Ga4AlP2As3 (R3m) (-2.25% biaxial strain in the (0001) plane, other dimensions held) was studied in DFT (PBEsol), where its energy relative to the unstrained cell equals 14.40 meV/atom and its mean in-plane stress, positive in tension equals -4.700 GPa.